According to rev-vdW-DF2, CHNC(CH3)NC_ads on ruthenium (10-15) has a net atoms-in-molecules (AIM) charge of the adsorbate of -1.21 e, a work function shift on adsorption at 1 adsorbate per 1.35 nm² of -0.38 eV and a top harmonic vibrational frequency of the adsorbed species of 3048 cm⁻¹.
According to r2SCAN+rVV10, 1,2,4-triazole adsorbed on hydroxylated monoclinic HfO2(-111), with 2.3 terminal OH and 2.3 bridging OH per nm² (molecularly adsorbed at 0.76 per nm²) has a net QTAIM charge of the adsorbate of 0.04 e and an adsorbate-induced shift of the vacuum level of -0.08 eV.
At the r2SCAN+rVV10 level, acetylacetone (enol) adsorbed on TiN(111), with a full layer of NH in the places of the next N (coverage 1.08 per nm², intact) (remark: an idealized termination) shows a net QTAIM charge of the adsorbate of -0.03 e and a Δφ upon adsorption of 0.06 eV.
At the rev-vdW-DF2 level, TiCp adsorbed on Si-terminated C54-TiSi2(111) shows a net atoms-in-molecules (AIM) charge of the adsorbate of 0.81 e, a work function shift on adsorption at 1 adsorbate per 1.36 nm² of -0.35 eV and a top harmonic vibrational frequency of the adsorbed species of 3157 cm⁻¹.
According to r2SCAN+rVV10, NO on unpassivated AlN(10-10) (molecularly adsorbed at 1.08 per nm²) has a net QTAIM charge of the adsorbate of -0.87 e, an adsorbate-induced shift of the vacuum level of 0.82 eV and a magnitude of the net Hirshfeld spin moment on the adsorbate of 0.83 μ_B.
According to rev-vdW-DF2, NH2 coadsorbed with EtCp on Rh(111) (EtCp preadsorbed at 1.9 nm⁻²) (lateral cell area: 1.57 nm²) has a net atoms-in-molecules (AIM) charge of the adsorbate of -0.27 e, a work function shift upon adsorption of -0.13 eV and a top harmonic vibrational frequency of the adsorbed species of 3431 cm⁻¹.
At the r2SCAN+rVV10 level, AlMe2(OiPr) adsorbed on bare α-quartz SiO2(0001), closed by siloxane bridges (coverage 0.70 per nm², intact) shows a net QTAIM charge of the adsorbate of 0.06 e and an adsorbate-induced shift of the vacuum level of -0.45 eV.
According to rev-vdW-DF2, CH2CHCC_ads on molybdenum (111) has a net atoms-in-molecules (AIM) charge of the adsorbate of -1.86 e, a work function shift on adsorption at 1 adsorbate per 1.2 nm² of -0.12 eV and a top harmonic vibrational frequency of the adsorbed species of 3039 cm⁻¹.
At the r2SCAN+rVV10 level, benzaldehyde adsorbed on amorphous Al2O3 with 7.2 OH per nm² (molecularly adsorbed at 0.90 per nm²) (remark: one small patch, and a learned potential made the glass; the surface is metastable, as it has a lower form) shows a net QTAIM charge of the adsorbate of 0.00 e and an adsorbate-induced shift of the vacuum level of -0.69 eV.
At the r2SCAN+rVV10 level, CF3COOH on clean Ir(111) (molecularly adsorbed at 0.98 per nm²) shows a net QTAIM charge of the adsorbate of -0.64 e and a Δφ upon adsorption of 0.03 eV.
At the rev-vdW-DF2 level, adsorbed CH3CH2C on Al-terminated Al3Ta(110) shows a net atoms-in-molecules (AIM) charge of the adsorbate of -1.77 e, a work function shift on adsorption at 1 adsorbate per 1.4 nm² of 0.03 eV and a top harmonic vibrational frequency of the adsorbed species of 2996 cm⁻¹.
At the r2SCAN+rVV10 level, InCl3 adsorbed on Si(100)-(2×1) with one OH and one H per dimer, all OH on the same side of the row (molecularly adsorbed at 0.85 per nm²) shows a net QTAIM charge of the adsorbate of -0.08 e and an adsorbate-induced shift of the vacuum level of 0.77 eV.